Simulation summary

Compound  System  Theory  Remark  ΔBE(In 3d) relative to the In mean in the defect-free film [eV]
InGaZnO4 with an amorphous structure  In atom (neighbours O at 2.11, 2.15, 2.17, 2.22, 2.27 and 2.29 Å; nearest metal In at 3.06 Å), pristine, quenched model 8  LAK ΔSCF on r2SCAN geometries  not checked against measurements; a learned potential made the glass  -0.13